Relaxed structures from a DFT study of Ta on Si's site at the Lomer edge dislocation in Si (Fd-3m)

They can include metastable forms and reference structures, such as a clean host or a free molecule. Learned potentials proposed many of the starting structures, and made any amorphous part.

The defect in the dipole's cell (Si559Ta, charge +1), relaxed in r2SCAN:
560
Lattice="19.118 -19.3038 -1.9265 19.1181 19.3038 1.9234 0 0 15.3992" pbc="T T T"
Si 19.185 -17.246 -0.002
Si 21.205 -15.864 -0.003
Si 17.373 -15.84 -0.003
Si 15.89 -11.674 -0.002
Si 19.623 -11.735 -0.003
Si 23.464 -11.73 -0.003
Si 12.115 -11.56 -0.003
Si 25.445 -10.367 -0.003
Si 14.041 -10.294 -0.003
Si 17.781 -10.31 -0.003
Si 21.547 -10.341 -0.003
Si 8.274 -6.467 -0.001
Si 12.114 -6.471 -0.002
Si 15.83 -6.302 -0.002
Si 19.548 -6.168 -0.003
Si 23.406 -6.154 -0.003
Si 27.357 -6.038 -0.003
Si 31.283 -6.043 -0.003
Si 10.196 -5.234 -0.002
Si 6.492 -5.017 -0.001
Si 13.9 -5.021 -0.002
Si 17.586 -4.807 -0.003
Si 21.418 -4.775 -0.003
Si 25.303 -4.732 -0.003
Si 33.339 -4.74 -0.003
Si 29.326 -4.585 -0.003
Si 9.011 -1.236 -0.002
Si 11.396 -1.24 -0.001
Si 5.41 -0.761 -0.001
Si 15.006 -0.757 -0.002
Si 1.538 -0.705 -0.001
Si 18.934 -0.666 -0.002
Si 26.732 -0.71 -0.003
Si 35.902 -0.666 -0.004
Si 31.966 -0.565 -0.004
Si 23.094 -0.34 -0.003
Si 18.844 -18.59 1.923
Si 17.57 -14.483 1.922
Si 21.387 -14.493 1.922
Si 19.524 -13.103 1.921
Si 23.389 -13.133 1.921
Si 15.819 -12.988 1.922
Si 10.187 -9.015 1.921
Si 14.046 -9.008 1.922
Si 17.787 -8.97 1.921
Si 21.551 -8.947 1.92
Si 25.448 -8.932 1.921
Si 29.312 -8.93 1.922
Si 8.26 -7.743 1.923
Si 12.121 -7.748 1.922
Si 15.892 -7.618 1.921
Si 23.471 -7.562 1.919
Si 19.634 -7.544 1.918
Si 27.378 -7.486 1.921
Si 10.2 -3.989 1.923
Si 6.588 -3.716 1.923
Si 13.813 -3.719 1.923
Si 17.413 -3.442 1.916
Si 21.285 -3.352 1.885
Si 25.19 -3.341 1.931
Si 33.471 -3.345 1.923
Si 29.351 -3.146 1.94
Si 8.511 -2.473 1.922
Si 11.89 -2.475 1.924
Si 4.988 -2.094 1.924
Si 15.415 -2.095 1.922
Si 19.228 -2.031 1.912
Si 35.571 -2.019 1.922
Si 23.152 -1.915 1.865
Si 31.575 -1.904 1.928
Si 7.934 1.898 1.923
Si 12.447 1.895 1.922
Si 3.93 2.025 1.924
Si 16.445 2.024 1.921
Si 20.285 2.064 1.918
Si 34.499 2.1 1.921
Si 27.581 2.395 1.896
Si 30.97 2.481 1.929
Si 10.189 3.111 1.923
Si 6.037 3.346 1.923
Si 14.338 3.345 1.923
Si 18.273 3.452 1.925
Si 25.635 3.641 1.875
Si 32.901 3.727 1.921
Si 29.249 3.964 1.9
Si 8.253 7.484 1.923
Si 12.127 7.483 1.923
Si 16.03 7.575 1.925
Si 19.863 7.585 1.927
Si 23.606 7.631 1.925
Si 27.363 7.741 1.921
Si 10.191 8.925 1.923
Si 14.052 8.936 1.924
Si 17.941 8.972 1.924
Si 21.716 8.994 1.923
Si 25.449 9.017 1.922
Si 29.3 9.006 1.92
Si 23.681 13.001 1.922
Si 16.112 13.14 1.924
Si 19.977 13.114 1.923
Si 18.112 14.501 1.923
Si 21.928 14.493 1.923
Si 27.126 -1.958 1.954
Si 22.014 3.56 1.966
Si 23.883 2.099 2.052
Si 19.194 -17.246 3.847
Si 21.21 -15.863 3.847
Si 17.385 -15.838 3.848
Si 15.89 -11.674 3.847
Si 19.623 -11.735 3.846
Si 23.463 -11.73 3.846
Si 12.112 -11.568 3.84
Si 25.445 -10.368 3.846
Si 14.038 -10.299 3.843
Si 17.781 -10.309 3.845
Si 21.547 -10.34 3.845
Si 8.275 -6.47 3.849
Si 12.112 -6.476 3.849
Si 15.831 -6.303 3.845
Si 19.554 -6.158 3.83
Si 23.399 -6.159 3.844
Si 27.357 -6.043 3.849
Si 10.196 -5.235 3.848
Si 6.493 -5.018 3.848
Si 13.898 -5.024 3.848
Si 17.586 -4.804 3.841
Si 21.425 -4.756 3.817
Si 25.297 -4.747 3.848
Si 33.338 -4.739 3.848
Si 9.004 -1.24 3.848
Si 11.386 -1.243 3.848
Si 5.409 -0.761 3.849
Si 14.978 -0.764 3.846
Si 1.537 -0.705 3.849
Si 18.852 -0.704 3.844
Si 22.718 -0.667 3.842
Si 35.9 -0.664 3.846
Si 26.677 -0.574 3.847
Si 31.96 -0.547 3.848
Si 7.543 0.548 3.848
Si 12.843 0.547 3.848
Si 3.6 0.672 3.849
Si 16.785 0.672 3.847
Si 20.656 0.723 3.845
Si 34.09 0.767 3.848
Si 10.188 4.572 3.848
Si 6.163 4.743 3.848
Si 14.211 4.742 3.849
Si 25.578 4.972 3.83
Si 33.008 5.026 3.846
Si 29.286 5.212 3.832
Si 8.226 6.036 3.848
Si 12.149 6.036 3.848
Si 23.675 6.308 3.841
Si 27.361 6.438 3.826
Si 31.21 6.456 3.836
Si 21.722 10.328 3.848
Si 25.454 10.3 3.847
Si 14.057 10.369 3.849
Si 16.032 11.741 3.849
Si 19.876 11.748 3.848
Si 23.611 11.688 3.847
Si 12.132 11.816 3.849
Si 22.119 15.849 3.848
Si 18.295 15.871 3.848
Si 20.309 17.255 3.848
Si 31.286 -6.049 3.853
Si 29.329 -4.597 3.859
Si 24.537 0.747 3.903
Si 28.111 1.225 3.856
Si 30.493 1.237 3.851
Si 18.097 4.817 3.853
Si 21.879 4.876 3.893
Si 16.098 6.174 3.85
Si 19.935 6.236 3.864
Si 17.95 10.358 3.85
Si 18.846 -18.589 5.772
Si 17.574 -14.481 5.772
Si 21.389 -14.492 5.772
Si 19.526 -13.101 5.772
Si 23.39 -13.132 5.772
Si 15.824 -12.985 5.774
Si 10.179 -9.034 5.772
Si 14.042 -9.015 5.771
Si 17.789 -8.966 5.766
Si 21.547 -8.949 5.77
Si 25.445 -8.933 5.771
Si 29.311 -8.931 5.773
Si 12.113 -7.76 5.772
Si 8.263 -7.746 5.773
Si 15.888 -7.621 5.769
Si 23.466 -7.565 5.769
Si 19.637 -7.537 5.76
Si 27.375 -7.488 5.773
Si 10.193 -3.99 5.773
Si 6.583 -3.717 5.773
Si 13.804 -3.722 5.772
Si 17.39 -3.455 5.77
Si 21.217 -3.428 5.768
Si 25.163 -3.349 5.771
Si 33.463 -3.341 5.772
Si 29.321 -3.122 5.773
Si 8.506 -2.474 5.772
Si 11.883 -2.476 5.773
Si 4.985 -2.094 5.774
Si 15.401 -2.097 5.772
Si 19.199 -2.046 5.77
Si 23.06 -2.018 5.773
Si 35.567 -2.017 5.771
Si 27.063 -1.912 5.778
Si 31.567 -1.896 5.773
Si 7.935 1.898 5.773
Si 12.445 1.895 5.773
Si 3.933 2.025 5.774
Si 16.445 2.023 5.772
Si 20.299 2.058 5.773
Si 24.095 2.105 5.797
Si 34.517 2.102 5.771
Si 27.617 2.471 5.775
Si 30.996 2.478 5.772
Si 10.189 3.111 5.773
Si 6.039 3.346 5.773
Si 14.339 3.344 5.773
Si 18.282 3.442 5.774
Si 22.102 3.469 5.778
Si 25.697 3.714 5.781
Si 32.919 3.724 5.771
Si 29.303 3.987 5.771
Si 8.252 7.484 5.773
Si 12.126 7.483 5.773
Si 16.03 7.575 5.775
Si 19.861 7.59 5.786
Si 23.617 7.624 5.77
Si 27.36 7.726 5.757
Si 10.19 8.925 5.773
Si 14.051 8.936 5.774
Si 17.939 8.975 5.779
Si 21.723 8.987 5.769
Si 25.454 9.014 5.77
Si 29.296 8.995 5.761
Si 23.683 13 5.772
Si 16.111 13.142 5.773
Si 19.978 13.113 5.774
Si 18.113 14.501 5.774
Si 21.929 14.493 5.773
Si 19.194 -17.246 7.697
Si 21.21 -15.863 7.697
Si 17.385 -15.838 7.697
Si 15.895 -11.667 7.698
Si 19.622 -11.733 7.697
Si 23.462 -11.729 7.697
Si 12.114 -11.567 7.705
Si 25.443 -10.367 7.697
Si 14.04 -10.296 7.702
Si 17.787 -10.299 7.698
Si 21.546 -10.338 7.697
Si 8.273 -6.47 7.698
Si 12.108 -6.478 7.695
Si 15.823 -6.308 7.696
Si 19.532 -6.184 7.697
Si 23.393 -6.167 7.696
Si 27.35 -6.039 7.696
Si 31.277 -6.04 7.696
Si 10.193 -5.236 7.698
Si 6.491 -5.018 7.698
Si 13.893 -5.026 7.696
Si 17.576 -4.811 7.696
Si 21.398 -4.798 7.697
Si 25.286 -4.745 7.696
Si 33.333 -4.737 7.697
Si 29.314 -4.581 7.696
Si 9.002 -1.241 7.698
Si 11.384 -1.243 7.698
Si 5.409 -0.761 7.699
Si 14.974 -0.764 7.697
Si 1.538 -0.705 7.699
Si 18.846 -0.706 7.697
Si 22.718 -0.666 7.697
Si 35.902 -0.664 7.696
Si 26.667 -0.555 7.697
Si 31.962 -0.545 7.696
Si 7.543 0.548 7.698
Si 12.84 0.546 7.698
Si 3.601 0.672 7.699
Si 16.781 0.67 7.697
Si 20.654 0.714 7.697
Si 24.53 0.755 7.697
Si 34.094 0.768 7.696
Si 28.122 1.234 7.696
Si 30.503 1.242 7.697
Si 10.189 4.572 7.698
Si 6.164 4.743 7.698
Si 14.213 4.741 7.698
Si 18.104 4.813 7.697
Si 21.917 4.828 7.697
Si 25.601 5.034 7.697
Si 33.013 5.027 7.697
Si 29.306 5.236 7.696
Si 8.226 6.036 7.698
Si 12.151 6.035 7.698
Si 16.103 6.171 7.698
Si 19.963 6.207 7.697
Si 23.673 6.315 7.697
Si 27.387 6.472 7.696
Si 31.227 6.471 7.696
Si 21.729 10.321 7.697
Si 25.458 10.297 7.697
Si 14.058 10.367 7.7
Si 17.946 10.366 7.698
Si 16.029 11.745 7.699
Si 19.881 11.743 7.698
Si 23.615 11.686 7.697
Si 12.133 11.812 7.702
Si 22.117 15.849 7.697
Si 18.291 15.872 7.698
Si 20.307 17.255 7.697
Si 18.844 -18.59 9.622
Si 17.57 -14.482 9.622
Si 21.387 -14.492 9.622
Si 19.524 -13.102 9.622
Si 23.389 -13.132 9.622
Si 15.821 -12.984 9.622
Si 10.188 -9.014 9.625
Si 14.048 -9.006 9.625
Si 17.791 -8.964 9.629
Si 21.548 -8.948 9.624
Si 25.445 -8.933 9.622
Si 29.312 -8.931 9.62
Si 8.261 -7.743 9.624
Si 12.121 -7.747 9.624
Si 15.893 -7.616 9.626
Si 23.467 -7.564 9.624
Si 19.638 -7.536 9.634
Si 27.376 -7.488 9.62
Si 10.194 -3.99 9.623
Si 6.583 -3.717 9.623
Si 13.803 -3.723 9.621
Si 17.389 -3.455 9.623
Si 21.217 -3.428 9.626
Si 25.163 -3.349 9.621
Si 33.463 -3.341 9.621
Si 29.321 -3.122 9.62
Si 8.506 -2.474 9.623
Si 11.883 -2.476 9.623
Si 4.985 -2.094 9.623
Si 15.4 -2.098 9.622
Si 19.198 -2.047 9.624
Si 23.06 -2.019 9.62
Si 35.567 -2.018 9.62
Si 27.063 -1.912 9.615
Si 31.567 -1.896 9.62
Si 7.935 1.898 9.623
Si 12.445 1.896 9.623
Si 3.933 2.025 9.623
Si 16.445 2.023 9.623
Si 20.299 2.059 9.621
Si 24.094 2.105 9.597
Si 34.517 2.102 9.62
Si 27.617 2.471 9.618
Si 30.995 2.478 9.622
Si 10.189 3.111 9.623
Si 6.039 3.346 9.623
Si 14.339 3.344 9.623
Si 18.282 3.442 9.621
Si 22.102 3.469 9.617
Si 25.696 3.714 9.613
Si 32.918 3.723 9.622
Si 29.302 3.987 9.622
Si 8.252 7.484 9.623
Si 12.127 7.481 9.623
Si 16.032 7.573 9.621
Si 19.861 7.59 9.609
Si 23.617 7.624 9.624
Si 27.361 7.726 9.635
Si 10.19 8.923 9.623
Si 14.054 8.932 9.622
Si 17.939 8.975 9.616
Si 21.723 8.987 9.625
Si 25.455 9.014 9.623
Si 29.297 8.996 9.631
Si 23.681 13 9.621
Si 16.108 13.144 9.623
Si 19.976 13.114 9.621
Si 18.111 14.501 9.622
Si 21.927 14.493 9.622
Si 19.185 -17.246 11.547
Si 21.205 -15.863 11.546
Si 17.373 -15.839 11.547
Si 15.89 -11.673 11.548
Si 19.623 -11.735 11.548
Si 23.463 -11.73 11.547
Si 12.115 -11.559 11.548
Si 25.445 -10.368 11.547
Si 14.041 -10.293 11.549
Si 17.782 -10.308 11.549
Si 21.547 -10.34 11.548
Si 8.274 -6.467 11.549
Si 12.115 -6.47 11.549
Si 23.4 -6.159 11.549
Si 27.357 -6.043 11.543
Si 31.286 -6.049 11.539
Si 10.196 -5.234 11.549
Si 6.492 -5.016 11.549
Si 13.901 -5.02 11.55
Si 25.298 -4.747 11.544
Si 33.339 -4.741 11.544
Si 29.329 -4.597 11.534
Si 9.004 -1.24 11.548
Si 11.386 -1.243 11.548
Si 5.409 -0.761 11.548
Si 14.978 -0.764 11.548
Si 1.537 -0.705 11.548
Si 35.9 -0.665 11.545
Si 26.677 -0.575 11.546
Si 31.96 -0.547 11.545
Si 7.544 0.548 11.548
Si 12.843 0.547 11.548
Si 3.6 0.671 11.548
Si 16.784 0.672 11.548
Si 20.656 0.722 11.549
Si 24.538 0.747 11.49
Si 34.091 0.767 11.543
Si 28.111 1.225 11.536
Si 30.493 1.237 11.543
Si 10.188 4.572 11.548
Si 6.163 4.743 11.548
Si 14.211 4.741 11.547
Si 18.097 4.817 11.543
Si 21.879 4.876 11.503
Si 33.01 5.029 11.545
Si 8.226 6.036 11.548
Si 12.149 6.035 11.548
Si 16.098 6.173 11.546
Si 19.935 6.236 11.531
Si 21.722 10.329 11.546
Si 25.454 10.3 11.546
Si 14.058 10.367 11.545
Si 17.95 10.358 11.545
Si 16.032 11.74 11.546
Si 19.876 11.748 11.546
Si 23.612 11.689 11.547
Si 12.133 11.812 11.543
Si 22.117 15.849 11.547
Si 18.291 15.871 11.547
Si 20.307 17.255 11.547
Si 15.833 -6.3 11.551
Si 19.555 -6.157 11.564
Si 17.588 -4.802 11.554
Si 21.426 -4.756 11.576
Si 18.852 -0.704 11.55
Si 22.719 -0.667 11.551
Si 25.578 4.973 11.564
Si 29.287 5.213 11.56
Si 23.675 6.308 11.553
Si 27.362 6.438 11.566
Si 31.211 6.457 11.556
Si 23.884 2.099 13.343
Si 27.126 -1.958 13.439
Si 22.015 3.559 13.429
Si 18.844 -18.59 13.472
Si 17.568 -14.484 13.472
Si 21.386 -14.493 13.472
Si 19.522 -13.104 13.472
Si 23.388 -13.133 13.471
Si 15.817 -12.988 13.472
Si 10.186 -9.014 13.473
Si 14.046 -9.007 13.473
Si 17.787 -8.97 13.474
Si 21.552 -8.947 13.473
Si 25.448 -8.932 13.471
Si 29.312 -8.93 13.471
Si 8.26 -7.742 13.473
Si 12.12 -7.748 13.473
Si 15.892 -7.618 13.473
Si 23.472 -7.562 13.474
Si 19.635 -7.544 13.476
Si 27.378 -7.486 13.471
Si 10.199 -3.988 13.473
Si 6.587 -3.715 13.474
Si 13.815 -3.716 13.474
Si 17.413 -3.441 13.478
Si 21.286 -3.352 13.508
Si 25.19 -3.341 13.462
Si 33.471 -3.346 13.469
Si 29.351 -3.146 13.452
Si 8.511 -2.472 13.474
Si 11.89 -2.474 13.473
Si 4.988 -2.094 13.473
Si 15.416 -2.093 13.473
Si 19.229 -2.031 13.483
Si 35.57 -2.019 13.47
Si 23.153 -1.915 13.528
Si 31.576 -1.905 13.464
Si 7.934 1.898 13.473
Si 12.447 1.895 13.474
Si 3.93 2.025 13.473
Si 16.445 2.023 13.474
Si 20.285 2.063 13.477
Si 34.499 2.1 13.47
Si 27.581 2.395 13.496
Si 30.972 2.482 13.464
Si 10.189 3.111 13.473
Si 6.037 3.346 13.473
Si 14.338 3.345 13.473
Si 18.273 3.451 13.47
Si 25.635 3.641 13.518
Si 32.902 3.728 13.47
Si 29.25 3.965 13.492
Si 8.252 7.484 13.473
Si 12.126 7.483 13.472
Si 16.03 7.575 13.471
Si 19.863 7.585 13.467
Si 23.606 7.632 13.469
Si 27.363 7.742 13.471
Si 10.19 8.925 13.472
Si 14.051 8.936 13.472
Si 17.94 8.972 13.471
Si 21.716 8.994 13.471
Si 25.45 9.017 13.472
Si 29.3 9.006 13.472
Si 23.682 13.001 13.472
Si 16.112 13.14 13.471
Si 19.977 13.114 13.472
Si 18.112 14.501 13.472
Si 21.928 14.493 13.472
Si 7.545 0.547 15.398
Si 12.857 0.548 15.398
Si 3.601 0.671 15.398
Si 16.822 0.679 15.398
Si 20.774 0.754 15.397
Si 34.09 0.764 15.395
Si 28.144 1.113 15.396
Si 30.544 1.247 15.396
Ta 25.088 1.365 15.398
Si 10.188 4.573 15.398
Si 6.163 4.743 15.398
Si 14.211 4.742 15.398
Si 18.096 4.817 15.397
Si 21.891 4.856 15.397
Si 25.576 5.017 15.396
Si 33.004 5.026 15.396
Si 29.29 5.235 15.396
Si 8.226 6.036 15.398
Si 12.149 6.036 15.397
Si 16.097 6.175 15.397
Si 19.943 6.228 15.397
Si 23.659 6.324 15.396
Si 27.37 6.467 15.396
Si 31.217 6.468 15.395
Si 21.722 10.328 15.397
Si 25.453 10.301 15.397
Si 14.057 10.369 15.397
Si 17.949 10.359 15.397
Si 16.032 11.741 15.397
Si 19.876 11.748 15.397
Si 23.611 11.689 15.397
Si 12.132 11.816 15.396
Si 22.119 15.849 15.397
Si 18.294 15.871 15.397
Si 20.309 17.255 15.397
